Simulation summary

DFT-PBEsol run on alpha-cristobalite SiO2 (101) surface carrying 4.9 × 10¹⁴ single silanols/cm², band of the antisymmetric C-H stretch of CH3 bonded to N (the higher in wavenumber of 2 such; 5 modes per cell) at the reacting site after the step O-SiMe3* + Sn(NMe2)4 → O-Sn(NMe2)3* + SiMe3(NMe2) (earlier: SiMe3(NMe2) binds at O-H and loses NMe2 as HNMe2), 1.6 nm² cell (remark: not checked against measurements; the product may have lower forms; rough, from few k-points) finished: infrared intensity (per cell, summed over both in-plane directions) = 34 km/mol